| Crystal | Case | Theory | Nearest-neighbour Mn–Ru spacing (minimum) [Å] | Bader partial charge on the Mn solute [e] | Grain boundary expansion relative to the clean boundary, measured along the boundary normal [Å] | m_Mn, magnetic moment of the Mn solute [μB] |
|---|---|---|---|---|---|---|
| Mn at the symmetric (11$\bar{2}$4)[1$\bar{1}$00] tilt GB in Ru (hcp) | taking the place of ruthenium atoms, 1.55 solute atoms per square nanometre | r²SCAN | 2.73 | 0.75 | 0.02 | 3.70 |